With PET-OMat-S (machine-learned potential), we obtain for PdCo2MnNi4 intermetallic [P-4m2] a VRH shear modulus G of 80.62 GPa, an isotropic Young's modulus in the Voigt–Reuss–Hill (VRH) scheme of 206.3 GPa, a stiffness matrix element C11 of 222.6 GPa, a stiffness matrix element C12 of 134.1 GPa, a stiffness matrix element C13 of 122.8 GPa and a stiffness matrix element C33 of 202.7 GPa. Calculations on Al3PAs2 [I-4m2] with PET-OMAD-S (machine-learned potential) yield a VRH shear modulus G of 37.31 GPa, an isotropic Young's modulus in the Voigt–Reuss–Hill (VRH) scheme of 95.45 GPa, a stiffness matrix element C11 of 130.2 GPa, a stiffness matrix element C12 of 31.03 GPa, a stiffness matrix element C13 of 55.37 GPa and a stiffness matrix element C33 of 104.6 GPa. With SevenNet-0 (machine-learned potential), we obtain for IrIn6Sn2O8 (iridium indium tin oxide) [Fm-3m] a VRH shear modulus G of 20.04 GPa, an isotropic Young's modulus in the Voigt–Reuss–Hill (VRH) scheme of 56.20 GPa, a stiffness matrix element C11 of 163.2 GPa, a stiffness matrix element C12 of 62.63 GPa, a stiffness matrix element C44 of 9.61 GPa and a ν_VRH of 0.403. With PW91, we obtain for Ca3PbS [Pm-3m] (at 1 GPa) (remark: doubtful: differences from other cells or methods may come from unequal k-meshes, smearings or other settings) a VRH shear modulus G of 28.45 GPa, an isotropic Young's modulus in the Voigt–Reuss–Hill (VRH) scheme of 69.50 GPa, a stiffness matrix element C11 of 101.4 GPa, a stiffness matrix element C12 of 11.69 GPa, a stiffness matrix element C44 of 20.80 GPa and a ν_VRH of 0.222.